Computed values

Q: What does r2SCAN+D3(BJ) give for PtSnTe3S (P3m1) (uniaxial [11-20] strain of -0.5%)?
A: The average Poisson strain is 0.257 %.

Q: What does r²SCAN give for CsCuC2 (P42/mmc) (-0.75% uniaxial strain along [110])?
A: The average Poisson strain is 0.367 %.

Q: What does r2SCAN+D3(BJ) give for 1T-silicon ditelluride (uniaxial [11-20] strain of -2%)?
A: The average Poisson strain is 0.704 %.

Task: estimate the r²SCAN result for Cs2PtF4Cl2 (I4/mmm) (uniaxial [001] strain of +2%).
Answer: average Poisson strain -0.241 %

Q: What does GGA-PBEsol give for ScAuGe (P63mc) (-0.5% uniaxial strain along [11-20])?
A: The average Poisson strain is 0.183 %.

Task: estimate the r²SCAN result for intermetallic Ti3Cu4 (I4/mmm) (uniaxial [001] strain of -1%).
Answer: average Poisson strain 0.343 %

Q: What does r²SCAN give for CeFeGe3 (cerium iron germanide) (I4mm) (uniaxial [001] strain of -1%)?
A: The average Poisson strain is 0.267 %.

Q: What does r²SCAN give for B11 TiAg (uniaxial [110] strain of +2.4%)?
A: The average Poisson strain is -0.934 %.

Q: What does r²SCAN give for SnSi2Ge3 (I-4m2) (-1% uniaxial strain along [001])?
A: The average Poisson strain is 0.281 %.

Task: estimate the r²SCAN result for TiSi3C4 (P3m1) (uniaxial [1-100] strain of +0.8%).
Answer: average Poisson strain -0.138 %

Q: What does r²SCAN give for Hf2TiMnAl3 (P6mm) (+2% uniaxial strain along [11-20]) (remark: doubtful)?
A: The average Poisson strain is -0.397 %.

Task: estimate the r²SCAN result for Fe2Co3Ge (iron cobalt germanide) (P-3m1) (uniaxial [0001] strain of -3%).
Answer: average Poisson strain 0.621 %

Q: What does r²SCAN give for intermetallic Ta5V (P4/mmm) (uniaxial [110] strain of +1.5%)?
A: The average Poisson strain is -0.529 %.

Q: What does HSE give for Ga5AlP4As2 (P3m1) (uniaxial [11-20] strain of +1%)?
A: The average Poisson strain is -0.207 %.

Task: estimate the r2SCAN+D3(BJ) result for Ga6Se5S (P3m1) (+2.4% uniaxial strain along [1-100]).
Answer: average Poisson strain -0.568 %

Task: estimate the r²SCAN result for wurtzite BeO (P63mc) (-0.75% uniaxial strain along [0001]).
Answer: average Poisson strain 0.114 %